Simulation summary

r2SCAN meta-GGA predicts that BCa3O3Sb (P63/mmc) has a wavenumber of the most intense infrared band of 1273 cm⁻¹, an I_IR of the strongest band of 2975 km/mol, an infrared intensity sum of 5984 km/mol and a wavenumber of the highest-lying longitudinal polar phonon of 1313 cm⁻¹.

r2SCAN meta-GGA predicts that MgZrWO6 (magnesium zirconium tungsten oxide) (P42nm) has a wavenumber of the most intense infrared band of 240 cm⁻¹, an I_IR of the strongest band of 2927 km/mol, an infrared intensity sum of 14058 km/mol and a wavenumber of the highest-lying longitudinal polar phonon of 869 cm⁻¹.

r2SCAN meta-GGA gives CsYMo2O8 (P2/c) a wavenumber of the most intense infrared band of 763 cm⁻¹, an I_IR of the strongest band of 2378 km/mol, an infrared intensity sum of 8564 km/mol and a wavenumber of the highest-lying longitudinal polar phonon of 966 cm⁻¹.

r2SCAN+U and HSE06 gives F11Fe6O (Cm) a wavenumber of the most intense infrared band of 431 cm⁻¹, an I_IR of the strongest band of 649 km/mol, an infrared intensity sum of 5212 km/mol and a wavenumber of the highest-lying longitudinal polar phonon of 740 cm⁻¹.